Relaxed structures from a DFT study of Al(dmap)(CH3) adsorbed on Al/Cu-terminated θ-CuAl2(101)

They can include metastable forms and reference structures, such as a clean host or a free molecule. Learned potentials proposed many of the starting structures, and made any amorphous part.

A slab (Al49C6Cu24H15NO), relaxed in rev-vdW-DF2 with the first 30 atoms held:
96
Lattice="12.0884 0 0 -3.0221 11.6434 0 0 0 25" pbc="T T F"
Al 3.979 2.763 6
Al 10.023 2.763 6
Al 0.957 6.644 6
Al 7.001 6.644 6
Al -2.065 10.525 6
Al 3.979 10.525 6
Cu 0 1.254 6.348
Cu 6.044 1.254 6.348
Cu 3.022 5.135 6.348
Cu 9.066 5.135 6.348
Cu 0 9.016 6.348
Cu 6.044 9.016 6.348
Al 0.957 3.626 6.696
Al 7.001 3.626 6.696
Al 3.979 7.507 6.696
Al 10.023 7.507 6.696
Al 0.957 11.388 6.696
Al 7.001 11.388 6.696
Al 2.065 1.235 7.896
Al 8.11 1.235 7.896
Al -0.957 5.116 7.896
Al 5.088 5.116 7.896
Al 2.065 8.997 7.896
Al 8.11 8.997 7.896
Cu 3.022 3.607 8.244
Cu 9.066 3.607 8.244
Cu 0 7.488 8.244
Cu 6.044 7.488 8.244
Cu 3.022 11.369 8.244
Cu 9.066 11.369 8.244
Al 5.066 2.085 8.587
Al 11.12 2.093 8.578
Al 2.053 5.966 8.59
Al 8.084 5.958 8.575
Al -0.976 9.842 8.591
Al 5.072 9.837 8.581
Al 10.042 7.424 9.726
Al 6.99 11.361 9.724
Al 0.978 3.564 9.758
Al 7.01 3.576 9.755
Al 3.998 7.437 9.767
Al 0.964 11.33 9.757
Cu 3.014 2.037 10.145
Cu 9.035 2.053 10.128
Cu -0.007 5.911 10.144
Cu 2.998 9.803 10.14
Cu 6.031 5.909 10.153
Cu 9.051 9.811 10.165
Al 0.981 0.492 10.493
Al 6.996 0.509 10.486
Al 3.996 4.359 10.508
Al 10.027 4.365 10.512
Al 0.984 8.231 10.501
Al 7.025 8.217 10.521
Al 5.078 9.785 11.524
Al 11.088 1.989 11.585
Al 2.025 5.869 11.65
Al -0.983 9.738 11.619
Al 5.023 1.983 11.668
Al 8.061 5.847 11.658
Cu 3.036 0.409 12.039
Cu 9.073 0.46 12.011
Cu 0.026 4.288 12.03
Cu 9.11 8.134 11.967
Cu 3.071 8.191 12.032
Cu 6.067 4.286 12.055
Al 1.663 2.495 12.338
Al -1.355 6.364 12.339
Al 4.674 6.363 12.35
Al 1.656 10.26 12.335
Al 7.78 10.324 12.27
Al 7.674 2.47 12.353
O 8.012 10.72 14.095
Al 9.858 0.556 14.251
H 5.573 9.323 14.375
H 4.178 10.385 14.654
H 11.273 2.624 14.807
H 7.727 8.809 14.847
H -1.945 9.228 14.902
C 5.046 9.914 15.135
C 8.086 9.791 15.208
C 10.544 2.027 15.379
H 9.737 2.722 15.668
C 9.516 9.658 15.696
N 5.936 10.961 15.692
H 4.7 9.239 15.938
H -2.168 10.643 15.971
H 7.354 0.583 16.22
H 11.054 1.701 16.303
C 7.152 10.34 16.295
H 9.564 8.99 16.571
C 8.208 0.092 16.707
H 7.673 11.128 16.861
H 6.862 9.54 17
H 8.859 0.857 17.145
H 4.811 11.069 17.502

A slab (Al49C6Cu24H15NO), relaxed in rev-vdW-DF2 with the first 30 atoms held:
96
Lattice="12.0884 0 0 -3.0221 11.6434 0 0 0 25" pbc="T T F"
Al 3.979 2.763 6
Al 10.023 2.763 6
Al 0.957 6.644 6
Al 7.001 6.644 6
Al -2.065 10.525 6
Al 3.979 10.525 6
Cu 0 1.254 6.348
Cu 6.044 1.254 6.348
Cu 3.022 5.135 6.348
Cu 9.066 5.135 6.348
Cu 0 9.016 6.348
Cu 6.044 9.016 6.348
Al 0.957 3.626 6.696
Al 7.001 3.626 6.696
Al 3.979 7.507 6.696
Al 10.023 7.507 6.696
Al 0.957 11.388 6.696
Al 7.001 11.388 6.696
Al 2.065 1.235 7.896
Al 8.11 1.235 7.896
Al -0.957 5.116 7.896
Al 5.088 5.116 7.896
Al 2.065 8.997 7.896
Al 8.11 8.997 7.896
Cu 3.022 3.607 8.244
Cu 9.066 3.607 8.244
Cu 0 7.488 8.244
Cu 6.044 7.488 8.244
Cu 3.022 11.369 8.244
Cu 9.066 11.369 8.244
Al 5.074 2.084 8.59
Al 11.106 2.077 8.575
Al 2.042 5.96 8.593
Al 8.094 5.957 8.581
Al 5.066 9.847 8.587
Al -0.968 9.856 8.577
Al 0.976 3.545 9.726
Al 10.014 7.481 9.725
Al 7.019 3.555 9.767
Al 3.984 7.449 9.755
Al 0.978 11.327 9.756
Al 7.01 11.339 9.755
Cu 3.014 2.03 10.143
Cu 6.017 5.922 10.14
Cu 3.014 9.799 10.144
Cu 9.035 9.818 10.124
Cu 9.052 2.027 10.153
Cu -0.022 5.932 10.173
Al 0.96 0.484 10.511
Al 7.017 0.478 10.508
Al 10.048 4.33 10.516
Al 3.999 4.351 10.501
Al 0.98 8.254 10.494
Al 6.994 8.274 10.484
Al 8.093 5.901 11.517
Al 5.045 1.987 11.649
Al 2.033 5.857 11.625
Al -0.999 9.751 11.583
Al 11.082 1.963 11.66
Al 5.022 9.747 11.669
Cu 3.047 0.407 12.029
Cu 0.043 4.25 11.968
Cu 6.088 4.308 12.029
Cu 3.035 8.173 12.038
Cu 9.074 8.227 12.001
Cu 9.087 0.405 12.056
Al 1.666 2.48 12.339
Al -1.331 6.407 12.284
Al 4.668 6.372 12.33
Al 1.663 10.26 12.335
Al 7.693 2.481 12.351
Al 7.677 10.235 12.352
O -1.166 6.771 14.124
Al 9.839 8.326 14.245
H 8.333 5.567 14.377
H 7.041 6.761 14.619
H 10.428 4.892 14.85
H -0.664 10.266 14.808
H 0.787 5.068 14.964
C 7.852 6.216 15.121
C -1.212 5.83 15.228
C -1.464 9.753 15.366
H -2.208 10.528 15.617
C 0.185 5.549 15.748
N 8.828 7.181 15.681
H 7.431 5.588 15.926
H 0.677 6.488 16.046
H 7.335 8.588 16.183
C 9.976 6.46 16.301
H -1.016 9.396 16.311
H 0.146 4.872 16.616
C 8.138 8.028 16.683
H -1.532 7.199 16.874
H 9.609 5.688 17.001
H 8.849 8.736 17.123
H 7.697 7.401 17.477

A slab (Al49C6Cu24H15NO), relaxed in rev-vdW-DF2 with the first 30 atoms held:
96
Lattice="12.0884 0 0 -3.0221 11.6434 0 0 0 25" pbc="T T F"
Al 3.979 2.763 6
Al 10.023 2.763 6
Al 0.957 6.644 6
Al 7.001 6.644 6
Al -2.065 10.525 6
Al 3.979 10.525 6
Cu 0 1.254 6.348
Cu 6.044 1.254 6.348
Cu 3.022 5.135 6.348
Cu 9.066 5.135 6.348
Cu 0 9.016 6.348
Cu 6.044 9.016 6.348
Al 0.957 3.626 6.696
Al 7.001 3.626 6.696
Al 3.979 7.507 6.696
Al 10.023 7.507 6.696
Al 0.957 11.388 6.696
Al 7.001 11.388 6.696
Al 2.065 1.235 7.896
Al 8.11 1.235 7.896
Al -0.957 5.116 7.896
Al 5.088 5.116 7.896
Al 2.065 8.997 7.896
Al 8.11 8.997 7.896
Cu 3.022 3.607 8.244
Cu 9.066 3.607 8.244
Cu 0 7.488 8.244
Cu 6.044 7.488 8.244
Cu 3.022 11.369 8.244
Cu 9.066 11.369 8.244
Al 5.074 2.081 8.59
Al 11.12 2.089 8.591
Al 2.057 5.964 8.58
Al 8.096 5.966 8.58
Al -0.97 9.85 8.584
Al 5.078 9.836 8.606
Al 7.004 11.355 9.735
Al 0.978 3.555 9.771
Al 7.012 3.566 9.759
Al 3.989 7.444 9.758
Al 10.04 7.445 9.759
Al 0.973 11.329 9.754
Cu 3.013 2.035 10.145
Cu 9.045 2.042 10.131
Cu 0.003 5.907 10.137
Cu 6.026 5.924 10.145
Cu 3.019 9.803 10.148
Cu 9.039 9.817 10.15
Al 0.966 0.499 10.501
Al 7.004 0.497 10.497
Al 10.056 4.332 10.492
Al 3.99 4.357 10.5
Al 0.987 8.242 10.503
Al 7.021 8.264 10.535
Al 2.014 5.868 11.647
Al 8.081 5.856 11.568
Al -0.974 9.769 11.579
Al 5.038 1.99 11.661
Al 11.064 1.969 11.667
Al 5.077 9.783 11.653
Cu 3.046 0.417 12.039
Cu 9.067 0.437 12.011
Cu 0.026 4.277 12.045
Cu 6.073 4.303 12.038
Cu 3.06 8.192 12.04
Cu 9.148 8.173 12.011
Al 7.703 2.504 12.342
Al -1.368 6.324 12.318
Al 4.635 6.344 12.319
Al 1.69 10.291 12.333
Al 7.803 10.427 12.35
Al 1.657 2.483 12.357
H 6.439 8.389 14.221
O 8.353 10.408 14.157
Al 9.472 8.896 14.255
H 7.056 6.748 14.507
H -0.359 9.893 14.922
H 6.433 10.596 14.907
C 6.815 7.703 14.993
H 10.501 1.16 15.102
C 7.471 10.657 15.284
C -1.026 9.157 15.399
H -0.442 8.227 15.503
N 8.038 8.253 15.63
H 6.03 7.542 15.752
C 10.743 0.396 15.854
H 11.799 0.507 16.142
H 8.827 6.342 16.051
C 7.737 9.545 16.31
H -1.242 9.534 16.413
C 8.566 7.261 16.594
H 10.109 0.569 16.738
H 8.617 9.807 16.918
H 6.872 9.426 16.986
H 9.466 7.659 17.078
H 7.807 7.023 17.358

A slab (Al49C6Cu24H15NO), relaxed in rev-vdW-DF2 with the first 30 atoms held:
96
Lattice="12.0884 0 0 -3.0221 11.6434 0 0 0 25" pbc="T T F"
Al 3.979 2.763 6
Al 10.023 2.763 6
Al 0.957 6.644 6
Al 7.001 6.644 6
Al -2.065 10.525 6
Al 3.979 10.525 6
Cu 0 1.254 6.348
Cu 6.044 1.254 6.348
Cu 3.022 5.135 6.348
Cu 9.066 5.135 6.348
Cu 0 9.016 6.348
Cu 6.044 9.016 6.348
Al 0.957 3.626 6.696
Al 7.001 3.626 6.696
Al 3.979 7.507 6.696
Al 10.023 7.507 6.696
Al 0.957 11.388 6.696
Al 7.001 11.388 6.696
Al 2.065 1.235 7.896
Al 8.11 1.235 7.896
Al -0.957 5.116 7.896
Al 5.088 5.116 7.896
Al 2.065 8.997 7.896
Al 8.11 8.997 7.896
Cu 3.022 3.607 8.244
Cu 9.066 3.607 8.244
Cu 0 7.488 8.244
Cu 6.044 7.488 8.244
Cu 3.022 11.369 8.244
Cu 9.066 11.369 8.244
Al 5.072 2.095 8.567
Al 11.118 2.085 8.59
Al 2.041 5.959 8.577
Al 8.096 5.966 8.586
Al -0.973 9.838 8.585
Al 5.065 9.841 8.593
Al 7.018 3.567 9.748
Al 4.002 7.425 9.728
Al 0.951 11.364 9.723
Al 0.969 3.582 9.756
Al 10.039 7.436 9.764
Al 7.005 11.328 9.757
Cu 9.064 2.037 10.138
Cu 2.987 2.058 10.125
Cu 6.039 5.913 10.143
Cu 9.039 9.802 10.142
Cu -0.014 5.909 10.156
Cu 2.999 9.812 10.177
Al 0.946 0.512 10.475
Al 7.038 0.487 10.498
Al 3.982 4.373 10.502
Al 10.043 4.359 10.509
Al 0.975 8.211 10.512
Al 7.014 8.238 10.507
Al 5.064 1.997 11.541
Al -0.995 9.769 11.548
Al 8.069 5.867 11.648
Al 5.057 9.748 11.636
Al 11.069 1.984 11.68
Al 2.02 5.848 11.661
Cu 9.081 0.416 12.047
Cu 3.038 0.469 11.981
Cu 6.07 4.29 12.027
Cu 3.083 8.135 11.968
Cu 9.102 8.186 12.032
Cu 0.027 4.286 12.058
Al 7.748 2.536 12.309
Al 4.689 6.35 12.343
Al 1.648 10.246 12.299
Al 7.702 10.266 12.336
Al 1.645 2.474 12.352
Al -1.371 6.367 12.351
O 1.498 10.394 14.171
Al 0.016 11.58 14.279
H 5.806 1.372 14.372
H 4.66 2.692 14.68
H -1.975 10.064 14.791
H 3.409 10.929 14.78
H 3.259 8.468 14.929
C 5.196 1.854 15.146
C 2.502 10.467 15.213
C -1.467 10.858 15.364
H -2.232 11.622 15.581
N 4.222 0.891 15.713
C 2.838 9.084 15.737
H 5.86 2.238 15.941
H 1.932 8.588 16.117
H 2.85 2.399 16.26
H -1.156 10.408 16.323
C 1.913 11.365 16.306
H 3.582 9.147 16.546
C 3.406 1.581 16.739
H 1.172 10.79 16.883
H 5.724 0.068 16.996
H 2.693 0.876 17.181
H 4.054 1.999 17.527

A slab (Al49C6Cu24H15NO), relaxed in rev-vdW-DF2 with the first 30 atoms held:
96
Lattice="12.0884 0 0 -3.0221 11.6434 0 0 0 25" pbc="T T F"
Al 3.979 2.763 6
Al 10.023 2.763 6
Al 0.957 6.644 6
Al 7.001 6.644 6
Al -2.065 10.525 6
Al 3.979 10.525 6
Cu 0 1.254 6.348
Cu 6.044 1.254 6.348
Cu 3.022 5.135 6.348
Cu 9.066 5.135 6.348
Cu 0 9.016 6.348
Cu 6.044 9.016 6.348
Al 0.957 3.626 6.696
Al 7.001 3.626 6.696
Al 3.979 7.507 6.696
Al 10.023 7.507 6.696
Al 0.957 11.388 6.696
Al 7.001 11.388 6.696
Al 2.065 1.235 7.896
Al 8.11 1.235 7.896
Al -0.957 5.116 7.896
Al 5.088 5.116 7.896
Al 2.065 8.997 7.896
Al 8.11 8.997 7.896
Cu 3.022 3.607 8.244
Cu 9.066 3.607 8.244
Cu 0 7.488 8.244
Cu 6.044 7.488 8.244
Cu 3.022 11.369 8.244
Cu 9.066 11.369 8.244
Al 5.072 2.095 8.568
Al 11.118 2.085 8.59
Al 2.041 5.958 8.576
Al 8.095 5.966 8.586
Al -0.973 9.839 8.585
Al 5.064 9.841 8.594
Al 7.018 3.566 9.748
Al 4.002 7.424 9.727
Al 0.952 11.364 9.726
Al 0.969 3.58 9.756
Al 10.039 7.435 9.763
Al 7.004 11.328 9.756
Cu 9.065 2.037 10.137
Cu 2.989 2.056 10.126
Cu 6.039 5.913 10.143
Cu 9.037 9.801 10.141
Cu -0.015 5.907 10.156
Cu 2.997 9.811 10.178
Al 0.949 0.511 10.476
Al 7.036 0.488 10.499
Al 3.983 4.372 10.502
Al 10.043 4.359 10.508
Al 0.975 8.206 10.508
Al 7.012 8.238 10.508
Al 5.064 1.999 11.547
Al -1 9.765 11.543
Al 8.068 5.866 11.648
Al 5.054 9.749 11.639
Al 11.071 1.984 11.678
Al 2.02 5.845 11.661
Cu 9.082 0.417 12.046
Cu 3.045 0.468 11.985
Cu 6.07 4.289 12.029
Cu 3.084 8.132 11.966
Cu 9.1 8.184 12.031
Cu 0.027 4.285 12.058
Al 7.751 2.539 12.308
Al 4.69 6.349 12.344
Al 1.629 10.221 12.3
Al 7.699 10.264 12.335
Al 1.651 2.477 12.351
Al -1.372 6.366 12.351
O 1.449 10.329 14.171
Al 0.015 11.569 14.282
H 5.878 1.192 14.377
H 4.824 2.587 14.689
H -2.035 10.134 14.794
H 3.377 10.717 14.832
H 3.047 8.274 14.956
C 5.302 1.714 15.153
C 2.428 10.32 15.238
C -1.498 10.91 15.366
H 0.789 0.062 15.574
N 4.266 0.818 15.719
C 2.647 8.912 15.757
H 5.991 2.052 15.947
H 1.696 8.481 16.106
H 2.988 2.412 16.248
H -1.211 10.453 16.33
C 1.878 11.253 16.324
H 3.369 8.915 16.589
C 3.487 1.563 16.736
H 1.097 10.724 16.892
H 2.678 11.554 17.024
H 2.728 0.907 17.176
H 4.154 1.945 17.527
